GaN (P63mc), wurtzite structure, in uniaxial strain normal to (0001), lateral lattice held
functional: r²SCAN
separation of the gallium–nitrogen neighbours most extended by the load at 13% applied tensile strain: 2.225 Å
separation of the gallium–nitrogen neighbours most extended by the load at 15% applied tensile strain: 2.315 Å